Calculated properties

Compound, Symmetry, Theory, Result
Al3EuSrO7, Cmm2, r²SCAN shifted to the HSE06 gap, static index of refraction (electronic only) 1.71; ion-clamped dielectric constant 2.92; n(589 nm) 1.74; Δn (long-wavelength limit) 0.052; optical birefringence at 589 nm 0.065; V_d 22
Hg2TlNaCl8, P-1, r²SCAN+rVV10 shifted to the HSE06 gap, static index of refraction (electronic only) 1.94; ion-clamped dielectric constant 3.77; n(589 nm) 2.02; Δn (long-wavelength limit) 0.178; optical birefringence at 589 nm 0.198; V_d 15
BaCo2P2O8, R-3, r²SCAN+U shifted to the HSE06 gap, static index of refraction (electronic only) 1.75; ion-clamped dielectric constant 3.06; n(589 nm) 1.77; Δn (long-wavelength limit) 0.010; optical birefringence at 589 nm 0.010; V_d 54
Pm2NdCs3S6, C2/m, r²SCAN+rVV10 shifted to the HSE06 gap, static index of refraction (electronic only) 2.18; ion-clamped dielectric constant 4.75; n(589 nm) 2.29; Δn (long-wavelength limit) 0.075; optical birefringence at 589 nm 0.096; V_d 14
Ba(AsF6)2, P1, r²SCAN+rVV10 shifted to the HSE06 gap, static index of refraction (electronic only) 1.44; ion-clamped dielectric constant 2.08; n(589 nm) 1.45; Δn (long-wavelength limit) 0.007; optical birefringence at 589 nm 0.007; V_d 100
Nb2ZrZnO8, P2, r²SCAN shifted to the HSE06 gap, static index of refraction (electronic only) 2.20; ion-clamped dielectric constant 4.82; n(589 nm) 2.26; Δn (long-wavelength limit) 0.128; optical birefringence at 589 nm 0.141; V_d 28
Rb3NaZn2F8, P-3m1, r²SCAN shifted to the HSE06 gap, static index of refraction (electronic only) 1.42; ion-clamped dielectric constant 2.01; n(589 nm) 1.42; Δn (long-wavelength limit) 0.016; optical birefringence at 589 nm 0.017; V_d 92
CeCrSbO6, P-31c, r²SCAN+U shifted to the HSE06 gap, static index of refraction (electronic only) 2.15; ion-clamped dielectric constant 4.63; n(589 nm) 2.27; Δn (long-wavelength limit) 0.003; optical birefringence at 589 nm 0.033; absorption threshold for vertical transitions at α = 1 μm⁻¹ 2.78 eV
CuBiLiO3, P-1, r²SCAN shifted to the HSE06 gap, static index of refraction (electronic only) 2.20; ion-clamped dielectric constant 4.84; n(589 nm) 2.32; Δn (long-wavelength limit) 0.476; optical birefringence at 589 nm 0.637; V_d 12
SnMnAc2O6, C2/m, r²SCAN+U shifted to the HSE06 gap, static index of refraction (electronic only) 2.05; ion-clamped dielectric constant 4.20; n(589 nm) 2.09; Δn (long-wavelength limit) 0.034; optical birefringence at 589 nm 0.037; V_d 34
NaBaVO4 (sodium barium orthovanadate), Cmcm, r²SCAN shifted to the HSE06 gap, static index of refraction (electronic only) 1.81; ion-clamped dielectric constant 3.28; n(589 nm) 1.85; Δn (long-wavelength limit) 0.038; optical birefringence at 589 nm 0.039; V_d 30
GaAgLa2S5, Cmc21, r²SCAN shifted to the HSE06 gap, static index of refraction (electronic only) 2.64; ion-clamped dielectric constant 6.95; n(589 nm) 2.88; Δn (long-wavelength limit) 0.063; optical birefringence at 589 nm 0.015; absorption threshold for vertical transitions at α = 1 μm⁻¹ 2.25 eV
C2H4CuN8O2, P-1, r²SCAN+rVV10 shifted to the HSE06 gap, static index of refraction (electronic only) 1.72; ion-clamped dielectric constant 2.97; n(589 nm) 1.74; Δn (long-wavelength limit) 0.328; optical birefringence at 589 nm 0.344; V_d 48
U3CaK4O12, Im-3m, r²SCAN shifted to the HSE06 gap + spin-orbit coupling, static index of refraction (electronic only) 1.95; ion-clamped dielectric constant 3.80; n(589 nm) 2.00; V_d 23; absorption threshold for vertical transitions at α = 1 μm⁻¹ 3.62 eV; theoretical onset–gap separation (E_onset − E_gap) 0.18 eV
Cs2SnSeS2, C2/m, r²SCAN+rVV10 shifted to the HSE06 gap, static index of refraction (electronic only) 2.02; ion-clamped dielectric constant 4.07; n(589 nm) 2.11; Δn (long-wavelength limit) 0.163; optical birefringence at 589 nm 0.202; V_d 15
GdNaTeS, R3m, r²SCAN+rVV10 shifted to the HSE06 gap, static index of refraction (electronic only) 2.53; ion-clamped dielectric constant 6.39; n(589 nm) 2.85; Δn (long-wavelength limit) 0.176; optical birefringence at 589 nm 0.353; absorption threshold for vertical transitions at α = 1 μm⁻¹ 2.44 eV
GdHS, P-6m2, r²SCAN shifted to the HSE06 gap, static index of refraction (electronic only) 2.63; ion-clamped dielectric constant 6.91; n(589 nm) 2.79; Δn (long-wavelength limit) 0.025; optical birefringence at 589 nm 0.045; absorption threshold for vertical transitions at α = 1 μm⁻¹ 3.20 eV
Bi2Cu2Al2S3Cl8, P63/m, r²SCAN+rVV10 shifted to the HSE06 gap, static index of refraction (electronic only) 2.20; ion-clamped dielectric constant 4.84; n(589 nm) 2.37; Δn (long-wavelength limit) 0.160; optical birefringence at 589 nm 0.273; absorption threshold for vertical transitions at α = 1 μm⁻¹ 2.61 eV
Cr2SrK2O8, R-3m, r²SCAN shifted to the HSE06 gap, static index of refraction (electronic only) 1.94; ion-clamped dielectric constant 3.78; n(589 nm) 2.01; Δn (long-wavelength limit) 0.009; optical birefringence at 589 nm 0.012; V_d 20
USr2O2N2, I4/mmm, r²SCAN shifted to the HSE06 gap, static index of refraction (electronic only) 2.37; ion-clamped dielectric constant 5.64; n(589 nm) 2.58; Δn (long-wavelength limit) 0.357; optical birefringence at 589 nm 0.538; absorption threshold for vertical transitions at α = 1 μm⁻¹ 2.55 eV
MoCdNa2F8, C2/m, r²SCAN+U shifted to the HSE06 gap, static index of refraction (electronic only) 1.51; ion-clamped dielectric constant 2.29; n(589 nm) 1.53; Δn (long-wavelength limit) 0.063; optical birefringence at 589 nm 0.070; absorption threshold for vertical transitions at α = 1 μm⁻¹ 5.29 eV
GaGe4V20S40, I-4, r²SCAN shifted to the HSE06 gap, static index of refraction (electronic only) 3.46; ion-clamped dielectric constant 12.0; n(589 nm) 3.35; Δn (long-wavelength limit) 0.094; optical birefringence at 589 nm 0.021; absorption threshold for vertical transitions at α = 1 μm⁻¹ 1.09 eV
BaAsF10B, Pnma, r²SCAN shifted to the HSE06 gap, static index of refraction (electronic only) 1.38; ion-clamped dielectric constant 1.90; n(589 nm) 1.38; Δn (long-wavelength limit) 0.002; optical birefringence at 589 nm 0.002; V_d 110
AcRa2SbO6, R-3, r²SCAN shifted to the HSE06 gap, static index of refraction (electronic only) 1.95; ion-clamped dielectric constant 3.81; n(589 nm) 1.98; Δn (long-wavelength limit) 0.008; optical birefringence at 589 nm 0.008; V_d 43